Compound; Space group; System; experiment; Functional; Elastic constant C44 [GPa]; Poisson's ratio (Hill average); Longitudinal speed of sound in a polycrystal [km/s]; Transverse speed of sound in a polycrystal [km/s]; Elastic Debye temperature [K]
rhombohedral CdMgTe2; R3m, No. 160; -; -; PET-OMAD-S (machine-learned potential); 9.38; 0.367; 3.312; 1.519; 157.7
zinc-blende BP; F-43m; at 10 GPa; BP (F-43m) at ambient pressure: C44 = 160 GPa (293 K), Poisson's ratio = 0.19, Debye temperature = 985 K; DFT (PBEsol); 205.8; 0.168; 11.78; 7.440; 1098
tetragonal PtMo2Ti; P42/mmc, No. 131; -; -; PET-MAD-S 1.6 (machine-learned potential); 61.78; 0.341; 5.127; 2.519; 336.8
cubic calcium chloride; Fm-3m, No. 225; -; -; DFT-LDA; 8.50; 0.346; 5.249; 2.549; 299.0